Calculated properties

DFT (PBEsol) predicts that Ru$_{5}$Pt (space group P$\bar{6}$m2) has a bulk modulus of 335 GPa. PET-OMAD-S (machine-learned potential) gives Ga$_{2}$AlSbAs$_{2}$ (space group P3m1) a bulk modulus of 58 GPa.